Simulation summary

Task: estimate the LAK result for germanium at the tellurium position (Ge_Te) in stannite Cu2CdSiTe4 (25% Ge substitution).
Answer: calculated largest energy gap near the Fermi level 0.205 eV and calculated gap between the highest occupied and lowest unoccupied levels 0.000 eV

Task: estimate the DFT (PBEsol) result for YFeRuAsP (C2).
Answer: near-Fermi-level density of states (DOS, window half-width ≈ 0.4 eV) 0.488 states/eV per atom and energy relative to the composition-weighted average of YRu2AsP and YFe2AsP in their I4mm forms 37.35 meV/atom

Q: What does MACE-MPA-0+D3(BJ) (machine-learned potential) give for MgZnGeSiAs4 (I-4)?
A: The ΔE_f is -0.18 eV per atom.

Task: estimate the HSE06 hybrid DFT result for a sheet of HfNbSn2S8.
Answer: work function 5.75 eV